Crystal, Symmetry, System, Functional, d_min(Br-Ru) [Å], d_min(Br-Al) [Å], off-center displacement of Br from the vacancy at the nearest ideal Al site [Å]
AlRu, "Pm3̄m, No. 221", "Br trapped at a vacancy of Al, Br coordinated by 8 Ru and 6 Al", DFT-r2SCAN, 2.54, 3.11, 0.00